DFT (r2SCAN) run on SrZnOSe [P6₃mc] finished: Pugh's ductility index (B/G) = 2.03, vl = 4.56 km/s, shear sound velocity = 2.49 km/s, mean sound speed = 2.77 km/s, Debye temp. = 301 K, κL,min = 0.70 W/mK
DFT (r2SCAN) run on CoNiZnGe [F-43m] (remark: metallic, and in good metals electrons carry most of the heat) finished: Pugh's ductility index (B/G) = 2.45, vl = 5.40 km/s, shear sound velocity = 2.77 km/s, mean sound speed = 3.11 km/s, Debye temp. = 406 K, κL,min = 1.2 W/mK